Q: What does r2SCAN give for an O atom (bonded to 4 In; 2.95 Å from the defect) at interstitial H (charge +1; as a hydroxyl; nearest metals In at 2.4 Å, In at 2.6 Å, Ga at 2.7 Å, In at 3.1 Å and In at 3.3 Å) in amorphous In-Ga-Zn-O (In:Ga:Zn = 2:2:1) (remark: not checked against measurements; a learned potential made the glass; includes a lasting rearrangement of the glass; without the cell's charged background, about 0.2 eV higher per unit of positive charge; with the core hole its sign may differ)?
A: The initial-state contribution to the O 1s binding energy shift from the average over O atoms in the defect-free film is -0.44 eV and the initial-state O 1s core-level shift (CLS) from the same atom's binding energy in the pristine structure is -0.37 eV.

Task: estimate the r2SCAN result for an O atom (bonded to 2 Ga and 1 Zn; 2.83 Å from the defect) at interstitial H (charge -1; as H on metal; nearest metals In at 1.8 Å, Ga at 2.8 Å, In at 3.1 Å, In at 3.1 Å and Zn at 3.2 Å) in amorphous InGaZnO4 of low density (4.75 g/cm³) (remark: not checked against measurements; a learned potential made the glass; usually not the lowest form at this charge; without the cell's charged background, about 0.2 eV higher per unit of positive charge; with the core hole its sign may differ).
Answer: initial-state contribution to the O 1s binding energy shift from the average over O atoms in the defect-free film 0.02 eV and initial-state O 1s core-level shift (CLS) from the same atom's binding energy in the pristine structure -0.15 eV

Q: What does r2SCAN give for an O atom (bonded to 1 In and 3 Zn; 3.27 Å from the defect) at an O vacancy holding one H (charge -1; as H on metal; the missing O was bonded to 1 In and 2 Zn; nearest metals Zn at 1.9 Å, Zn at 2.2 Å, In at 2.4 Å, In at 2.8 Å and Zn at 3.1 Å) in amorphous In-Ga-Zn-O (In:Ga:Zn = 2:1:3) (remark: not checked against measurements; a learned potential made the glass; it may ionize in a larger cell; metals trap two of the electrons, and in HSE06 such forms are almost never as stable as charge +1; without the cell's charged background, about 0.2 eV higher per unit of positive charge; with the core hole its sign may differ)?
A: The initial-state contribution to the O 1s binding energy shift from the average over O atoms in the defect-free film is 0.09 eV and the initial-state O 1s core-level shift (CLS) from the same atom's binding energy in the pristine structure is 0.10 eV.

Q: What does r2SCAN give for an O atom (bonded to 3 In and 1 Ga; 3.45 Å from the defect) at an O vacancy holding two H (charge +2; as one H on metal and a hydroxyl; the missing O was bonded to 2 In and 2 Zn; nearest metals Zn at 1.9 Å, In at 2.2 Å, In at 2.2 Å, Zn at 2.6 Å and Zn at 3.5 Å) in amorphous In-Ga-Zn-O (In:Ga:Zn = 2:1:1) (remark: not checked against measurements; a learned potential made the glass; without the cell's charged background, about 0.2 eV higher per unit of positive charge; with the core hole its sign may differ)?
A: The initial-state contribution to the O 1s binding energy shift from the average over O atoms in the defect-free film is 0.69 eV and the initial-state O 1s core-level shift (CLS) from the same atom's binding energy in the pristine structure is 0.26 eV.

Q: What does r2SCAN give for an O atom (neighbours Ga at 1.91 Å (which has 4 O), Ga at 1.98 Å (4 O), In at 2.23 Å (5 O), In at 2.27 Å (5 O)) in In-Ga-O in the amorphous phase (In:Ga at. ratio 3:1) (defect-free, quenched sample 1) (remark: not checked against measurements; a learned potential made the glass)?
A: The initial-state contribution to the O 1s binding energy shift from the average over O atoms in the defect-free film is 0.92 eV.

Task: estimate the r2SCAN result for an O atom (bonded to 1 In and 3 Zn; 3.50 Å from the defect) at an O vacancy holding one H (charge +1; as H on metal; the missing O was bonded to 1 In, 1 Ga and 2 Zn; nearest metals Zn at 1.6 Å, In at 2.0 Å, Ga at 2.5 Å, Zn at 3.1 Å and Zn at 3.3 Å) in amorphous In-Ga-Zn-O (In:Ga:Zn = 1:1:2) (remark: not checked against measurements; a learned potential made the glass; includes a lasting rearrangement of the glass; without the cell's charged background, about 0.2 eV higher per unit of positive charge; with the core hole its sign may differ).
Answer: initial-state contribution to the O 1s binding energy shift from the average over O atoms in the defect-free film -0.48 eV and initial-state O 1s core-level shift (CLS) from the same atom's binding energy in the pristine structure -0.34 eV

Q: What does r2SCAN give for an O atom (bonded to 2 In and 1 Zn; 3.21 Å from the defect) at an O vacancy holding one H (charge +1; as H on metal; the missing O was bonded to 1 In and 2 Zn; nearest metals Zn at 1.8 Å, In at 2.0 Å, Zn at 3.0 Å, Zn at 3.1 Å and Ga at 3.1 Å) in amorphous In-Ga-Zn oxide (In:Ga:Zn = 1:1:4) (remark: not checked against measurements; a learned potential made the glass; without the cell's charged background, about 0.2 eV higher per unit of positive charge; with the core hole its sign may differ)?
A: The initial-state contribution to the O 1s binding energy shift from the average over O atoms in the defect-free film is -0.15 eV and the initial-state O 1s core-level shift (CLS) from the same atom's binding energy in the pristine structure is 0.11 eV.

Task: estimate the r2SCAN result for an O atom (bonded to 2 In and 1 Zn; 2.96 Å from the defect) at interstitial H (charge -1; as H on metal; nearest metals In at 1.9 Å, In at 2.0 Å, Zn at 3.1 Å, Zn at 3.3 Å and Zn at 3.5 Å) in amorphous In-Ga-Zn-O (In:Ga:Zn = 2:1:2) (remark: not checked against measurements; a learned potential made the glass; usually not the lowest form at this charge; includes a lasting rearrangement of the glass; without the cell's charged background, about 0.2 eV higher per unit of positive charge; with the core hole its sign may differ).
Answer: initial-state contribution to the O 1s binding energy shift from the average over O atoms in the defect-free film -0.34 eV and initial-state O 1s core-level shift (CLS) from the same atom's binding energy in the pristine structure -0.17 eV

Task: estimate the r2SCAN result for an O atom (bonded to 1 In, 1 Ga and 2 Zn; 3.30 Å from the defect) at interstitial H (charge +1; as a hydroxyl; nearest metals In at 2.6 Å, Zn at 2.7 Å, In at 2.7 Å, Ga at 2.7 Å and In at 2.8 Å) in amorphous In-Ga-Zn oxide (In:Ga:Zn = 3:1:1) (remark: not checked against measurements; a learned potential made the glass; without the cell's charged background, about 0.2 eV higher per unit of positive charge; with the core hole its sign may differ).
Answer: initial-state contribution to the O 1s binding energy shift from the average over O atoms in the defect-free film 0.81 eV and initial-state O 1s core-level shift (CLS) from the same atom's binding energy in the pristine structure -0.01 eV

Q: What does r2SCAN give for an O atom (bonded to 2 In, 1 Ga and 1 Zn; 3.61 Å from the defect) at interstitial H (charge -1; as H on metal; nearest metals In at 1.9 Å, In at 2.0 Å, Ga at 2.8 Å, Ga at 3.0 Å and In at 3.1 Å) in amorphous In-Ga-Zn oxide (In:Ga:Zn = 10:1:1) (remark: not checked against measurements; a learned potential made the glass; usually not the lowest form at this charge; without the cell's charged background, about 0.2 eV higher per unit of positive charge; with the core hole its sign may differ)?
A: The initial-state contribution to the O 1s binding energy shift from the average over O atoms in the defect-free film is 0.78 eV and the initial-state O 1s core-level shift (CLS) from the same atom's binding energy in the pristine structure is -0.06 eV.

Q: What does r2SCAN give for an O atom (bonded to 1 In, 2 Ga and 1 Zn; 3.15 Å from the defect) at an O vacancy holding two H (charge +2; as one H on metal and a hydroxyl; the missing O was bonded to 1 Ga and 3 Zn; nearest metals Zn at 1.8 Å, Zn at 1.9 Å, Zn at 2.1 Å, Ga at 2.4 Å and In at 3.4 Å) in amorphous In-Ga-Zn-O (In:Ga:Zn = 1:2:1) (remark: not checked against measurements; a learned potential made the glass; without the cell's charged background, about 0.2 eV higher per unit of positive charge; with the core hole its sign may differ)?
A: The initial-state contribution to the O 1s binding energy shift from the average over O atoms in the defect-free film is 0.30 eV and the initial-state O 1s core-level shift (CLS) from the same atom's binding energy in the pristine structure is 0.18 eV.

Task: estimate the r2SCAN result for an O atom (bonded to 4 In; 3.99 Å from the defect) at an O vacancy holding one H (charge -1; as H on metal; the missing O was bonded to 2 In and 1 Ga; nearest metals In at 1.9 Å, In at 2.1 Å, Ga at 2.9 Å, In at 3.1 Å and Ga at 3.2 Å) in amorphous In-Ga-Zn oxide (In:Ga:Zn = 4:2:3) (remark: not checked against measurements; a learned potential made the glass; it may ionize in a larger cell; metals trap two of the electrons, and in HSE06 such forms are almost never as stable as charge +1; includes a lasting rearrangement of the glass; without the cell's charged background, about 0.2 eV higher per unit of positive charge; with the core hole its sign may differ).
Answer: initial-state contribution to the O 1s binding energy shift from the average over O atoms in the defect-free film 0.26 eV and initial-state O 1s core-level shift (CLS) from the same atom's binding energy in the pristine structure 0.09 eV

Task: estimate the r2SCAN result for an O atom (bonded to 3 Ga; 2.18 Å from the defect) at an O vacancy (charge +2; the missing O was bonded to 2 In and 2 Ga; nearest metals In at 2.2 Å, Ga at 2.2 Å, Ga at 2.3 Å, In at 2.4 Å and In at 3.0 Å) in amorphous In-Ga-Zn oxide (In:Ga:Zn = 3:2:1) (remark: not checked against measurements; a learned potential made the glass; includes a lasting rearrangement of the glass; without the cell's charged background, about 0.2 eV higher per unit of positive charge; with the core hole its sign may differ).
Answer: initial-state contribution to the O 1s binding energy shift from the average over O atoms in the defect-free film 0.80 eV and initial-state O 1s core-level shift (CLS) from the same atom's binding energy in the pristine structure 0.59 eV

Q: What does r2SCAN give for an O atom (bonded to 1 Ga and 2 Zn; to 2 Ga and 1 Zn without the defect; 2.34 Å from the defect) at interstitial H (charge -1; as a hydroxyl; nearest metals Ga at 2.4 Å, Ga at 2.4 Å, Zn at 2.9 Å, Ga at 2.9 Å and Ga at 3.3 Å) in Ga-Zn-O in the amorphous phase (Ga:Zn at. ratio 5:1) (remark: not checked against measurements; a learned potential made the glass; metals trap two of the electrons, and in HSE06 such forms are almost never as stable as charge +1; without the cell's charged background, about 0.2 eV higher per unit of positive charge; with the core hole its sign may differ)?
A: The initial-state contribution to the O 1s binding energy shift from the average over O atoms in the defect-free film is -0.53 eV and the initial-state O 1s core-level shift (CLS) from the same atom's binding energy in the pristine structure is -0.91 eV.

Task: estimate the r2SCAN result for an O atom (bonded to 2 In and 2 Zn; 2.70 Å from the defect) at interstitial H (charge -1; as H on metal; nearest metals In at 1.7 Å, Zn at 2.4 Å, Zn at 2.4 Å, Zn at 2.5 Å and In at 2.8 Å) in amorphous In-Ga-Zn-O (In:Ga:Zn = 3:1:2) (remark: not checked against measurements; a learned potential made the glass; usually not the lowest form at this charge; without the cell's charged background, about 0.2 eV higher per unit of positive charge; with the core hole its sign may differ).
Answer: initial-state contribution to the O 1s binding energy shift from the average over O atoms in the defect-free film -0.18 eV and initial-state O 1s core-level shift (CLS) from the same atom's binding energy in the pristine structure -0.09 eV

Task: estimate the r2SCAN result for an O atom (bonded to 2 In and 2 Zn; 3.92 Å from the defect) at interstitial H (charge +1; as a hydroxyl; nearest metals In at 2.5 Å, In at 2.6 Å, In at 2.9 Å, In at 3.2 Å and Zn at 3.2 Å) in In-Zn-O in the amorphous phase (In:Zn at. ratio 1:1) (remark: not checked against measurements; a learned potential made the glass; includes a lasting rearrangement of the glass; without the cell's charged background, about 0.2 eV higher per unit of positive charge; with the core hole its sign may differ).
Answer: initial-state contribution to the O 1s binding energy shift from the average over O atoms in the defect-free film -0.13 eV and initial-state O 1s core-level shift (CLS) from the same atom's binding energy in the pristine structure -0.04 eV

Task: estimate the r2SCAN result for an O atom (bonded to 1 In and 2 Ga; 3.57 Å from the defect) at an O vacancy holding one H (charge -1; as H on metal; the missing O was bonded to 3 In and 1 Ga; nearest metals In at 2.2 Å, In at 2.2 Å, Ga at 2.6 Å, In at 2.9 Å and In at 3.0 Å) in amorphous In-Ga-Zn-O (In:Ga:Zn = 4:1:1) (remark: not checked against measurements; a learned potential made the glass; metals trap two of the electrons, and in HSE06 such forms are almost never as stable as charge +1; includes a lasting rearrangement of the glass; without the cell's charged background, about 0.2 eV higher per unit of positive charge; with the core hole its sign may differ).
Answer: initial-state contribution to the O 1s binding energy shift from the average over O atoms in the defect-free film 0.63 eV and initial-state O 1s core-level shift (CLS) from the same atom's binding energy in the pristine structure 0.27 eV

Q: What does r2SCAN give for an O atom (bonded to 4 Zn; 3.91 Å from the defect) at interstitial H (charge +1; as a hydroxyl; nearest metals Zn at 2.4 Å, Zn at 2.4 Å, Zn at 2.6 Å, Zn at 2.7 Å and Zn at 2.7 Å) in amorphous In-Zn oxide (In:Zn = 1:5) (remark: not checked against measurements; a learned potential made the glass; without the cell's charged background, about 0.2 eV higher per unit of positive charge; with the core hole its sign may differ)?
A: The initial-state contribution to the O 1s binding energy shift from the average over O atoms in the defect-free film is -0.42 eV and the initial-state O 1s core-level shift (CLS) from the same atom's binding energy in the pristine structure is 0.14 eV.

Q: What does r2SCAN give for an O atom (bonded to 3 In; 2.47 Å from the defect) at interstitial H (charge -1; as H on metal; nearest metals In at 2.0 Å, In at 2.0 Å, In at 2.6 Å, In at 2.8 Å and In at 3.4 Å) in In2O3 in the amorphous phase (remark: not checked against measurements; a learned potential made the glass; usually not the lowest form at this charge; without the cell's charged background, about 0.2 eV higher per unit of positive charge; with the core hole its sign may differ)?
A: The initial-state contribution to the O 1s binding energy shift from the average over O atoms in the defect-free film is 0.64 eV and the initial-state O 1s core-level shift (CLS) from the same atom's binding energy in the pristine structure is -0.13 eV.

Task: estimate the r2SCAN result for an O atom (bonded to 4 In; 3.18 Å from the defect) at an O vacancy (charge 0; the missing O was bonded to 3 In; nearest metals In at 1.4 Å, In at 2.1 Å, In at 2.4 Å, In at 3.3 Å and In at 3.3 Å) in In-Zn-O in the amorphous phase (In:Zn at. ratio 2:1) (remark: not checked against measurements; a learned potential made the glass; with the core hole its sign may differ).
Answer: initial-state contribution to the O 1s binding energy shift from the average over O atoms in the defect-free film 0.28 eV and initial-state O 1s core-level shift (CLS) from the same atom's binding energy in the pristine structure 0.01 eV

Task: estimate the r2SCAN result for an O atom (bonded to 1 In and 2 Ga; 3.99 Å from the defect) at an O vacancy holding one H (charge +1; as H on metal; the missing O was bonded to 2 In, 1 Ga and 1 Zn; nearest metals In at 2.1 Å, In at 2.2 Å, Ga at 2.2 Å, Zn at 2.6 Å and Zn at 3.6 Å) in amorphous In-Ga-Zn-O (In:Ga:Zn = 1:3:2) (remark: not checked against measurements; a learned potential made the glass; without the cell's charged background, about 0.2 eV higher per unit of positive charge; with the core hole its sign may differ).
Answer: initial-state contribution to the O 1s binding energy shift from the average over O atoms in the defect-free film -0.09 eV and initial-state O 1s core-level shift (CLS) from the same atom's binding energy in the pristine structure 0.31 eV